First-principles data

When the reaction O-H* + [Cu(iPr-amd)]2 → O-Cu2(iPr-amd)* + HiPr-amd (first ligand exchange; iPr-amd = N,N'-diisopropylacetamidinato) on (101) face of α-cristobalite (SiO₂) bearing 4.9 single silanols (≡Si–OH) per square nanometre (1.63 nm² cell) is calculated with rev-vdW-DF2//r²SCAN+rVV10 (remark: not checked against measurements), the E(pre-reaction complex) − E(surface) − E(gas-phase reactant) is -1.54 eV, the reaction energy from separated reactants to separated products is 0.14 eV, the overall reaction energy at the most favourable site found (isolated reactants → isolated products) is 0.07 eV, the pre-desorption reaction energy E_rxn (vs. separated reactants) is -1.14 eV and the desorption energy E_des of the gaseous product is 1.28 eV.
When the reaction N-SiH2(NHtBu)* + NH2 → N-SiH2(NH2)* + NHtBu (ligand's substitution by a radical; following N-H* + SiH2(NHtBu)2 → N-SiH2(NHtBu)* + tBuNH2; the grafted Si is bonded to one NH of the surface) on β-Si₃N₄(0001), surface coverage 6.0 NH₂ nm⁻² and 6.0 NH nm⁻² (1.50 nm² cell) is calculated with RPBE//r²SCAN+rVV10 (remark: not checked against measurements; the surface has already gained unpaired spins), the adsorption energy before reaction, E(adsorbed) − E(separated) is 0.01 eV.
When the etch step (*Si)2(*SiH)SiI + I2(g) → (*Si)(*SiH)SiI2 + *SiI (I2 breaking the Si-Si back bond) on H-terminated Si(100)-(2×1) (one H per dimer atom) (1.18 nm² cell) is calculated with rev-vdW-DF2//r²SCAN+rVV10 (remark: not checked against measurements), the E_ads = E(surface + reactant) − E(surface) − E(reactant) is -0.46 eV and the product energy relative to the separated reactants is 0.36 eV.
When the reaction OH* + N2H4 → NHNH2* + H2O (surface group's replacement) on OH-terminated anatase TiO₂(001) with 4.7 terminal OH groups per nm² (1.28 nm² cell) is calculated with rev-vdW-DF2//r²SCAN+rVV10 (remark: not checked against measurements), the adsorption energy before reaction, E(adsorbed) − E(separated) is -0.87 eV, the reaction energy from separated reactants to separated products is 0.35 eV, the reaction energy from separated reactants to separated products, best site found is -0.03 eV, the pre-desorption reaction energy, from separated reactants to adsorbed products is -0.16 eV and the E_des of the gaseous product is 0.51 eV.